DFT results

1. clean Au(111) single-crystal surface, ordered monolayer of the alcohol C18H38O (R-OH → RO* + ½ H2, R = octadecyl), grafting density 3.92 molecules/nm², 2 per simulation cell: rev-vdW-DF2 (remark: without the herringbone reconstruction) number of gauche dihedrals in the tail chains 0 per cell, mean number of adsorbate–substrate bonds 2 per molecule, mean bonding distance between oxygen in the molecule and gold in the surface 2.29 Å
2. bare (100) surface of TiC, ordered monolayer of the amine C12H27N (R-NH2 → RNH2*, R = dodecyl), grafting density 5.36 molecules/nm², 1 per simulation cell: rev-vdW-DF2 number of gauche dihedrals in the tail chains 0 per cell, mean number of adsorbate–substrate bonds 1 per molecule, length of the bond between the molecule's nitrogen atom and the surface titanium atom 2.35 Å
3. clean β-Ga2O3(010), ordered monolayer of the carboxylic acid C5H10O2 (R-COOH → RCOO* + H*, R = butyl, H* on a surface anion), grafting density 2.91 molecules/nm², 2 per simulation cell: rev-vdW-DF2 number of gauche dihedrals in the tail chains 0 per cell, mean number of adsorbate–substrate bonds 2 per molecule, mean bonding distance between oxygen in the molecule and gallium in the surface 2.02 Å
4. bare RuAl(110), ordered monolayer of the alkyne C14H26 (R-C≡CH → RCC* + ½ H2, R = dodecyl), 3.99 molecules per nm², 1 per cell: rev-vdW-DF2 (remark: r2SCAN+rVV10's magnetism here may be an artefact) number of gauche dihedrals in the tail chains 0 per cell, mean number of adsorbate–substrate bonds 6 per molecule, mean bonding distance between carbon in the molecule and aluminum in the surface 2.04 Å, mean bonding distance between carbon in the molecule and ruthenium in the surface 2.17 Å